Calculated properties

According to DFT-PBE, Pb3S2Se in I4/mmm, #139 ((001) biaxial strain, ε∥ = +2.4%, ε⊥ = 0) has an average nearest-neighbor distance ⟨dNN⟩ of 3.001 Å, a shortest Se–X distance (X in the first shell) of 3.104 Å and a maximum distance from Se to its first-shell neighbors of 3.114 Å.

According to optB88-vdW, ordered In0.75Ga0.25P0.25As0.75 in R3m, #160 (uniaxial strain ∥ [11-20]: +3%) (remark: doubtful: the gap is so narrow that the bands may be crossed or inverted) has a calculated minimum direct band gap of 0.077 eV.

At the DFT-PBEsol level, AlBr2P2Sb in P2/m, #10 shows an average of the 4 shortest interatomic distances from the Br site of 2.882 Å.

According to DFT-r2SCAN, C2SiZr in P3m1, #156 has an E_f of -0.19 eV/atom.

At the revTPSS level, ordered WS0.75Se1.25 in P3m1, #156 (under biaxial strain of +2% in the (0001) plane) shows an electron effective mass m* of 0.41 m_0.

At the DFT-PBEsol level, BiF12K2Sb in Cmmm, #65 (uniaxial strain ∥ [100]: +1.5%) shows a calculated VBM–CBM gap of 3.20 eV.

According to DFT-PBEsol, MgPb2TeO6 in Fm-3m (-0.75% biaxial strain in the (001) plane) has an electron effective mass m* of 0.47 m_0.

At the r2SCAN+rVV10 level, Sn3SO6 in Cmcm (on the lattice of Pb3SO6) shows an electron effective mass m* of 0.72 m_0.

According to DFT-PBEsol, CoSe in P63/mmc, #194 (uniaxial strain ∥ [0001]: -2.4%) has a density of states within about 0.2 eV of the Fermi energy of 0.904 states/eV per atom, a strain energy Es of 5.010 meV per atom and a σ_uniaxial (tensile > 0) of -4.957 GPa.

According to MACE-MPA-0 (machine-learned potential), CdMnTe2 in Cm, #8 (uniaxial strain ∥ [010]: +2.4%) has a strain energy Es of 2.402 meV per atom and a σ_uniaxial (tensile > 0) of 0.900 GPa.

According to DFT (LDA), an isolated sheet of Cl3Ga4N3 (uniaxially strained by +2% along a shortest lattice vector) (remark: doubtful) has an E_vac − E_CBM of 4.65 eV.

At the r2SCAN+rVV10 level, LiInSe2 in Pna21 (-2% biaxial strain in the (010) plane) shows a harmonic average of the effective mass of holes over crystal directions of 0.525 m_0, a strain energy Es of 3.701 meV per atom and a mean in-plane normal stress in the tension-positive convention of -1.090 GPa.

At the SevenNet-l3i5 (machine-learned potential) level, Co3NiGeSi3 in R3 shows an E_f of -0.50 eV/atom.

At the DFT-PBEsol level, BaYCuCoO5 in P4mm (+2% uniaxial strain along [100]) shows a maximum site-projected spin moment of 0.181 μ_B and a σ_uniaxial (tensile > 0) of 3.850 GPa.

According to rSCAN, AuN3Si2 in Cmc21, #36 ((100) biaxial strain, ε∥ = +2.4%, ε⊥ = 0) has a calculated minimum direct band gap of 1.963 eV.

At the PET-OMat-S (machine-learned potential) level, Al3AsSb2 in Imm2, #44 (under biaxial strain of +1.6% in the (001) plane) shows a lowest zone-centre optic mode frequency (negative when imaginary) of 67.10 cm^-1.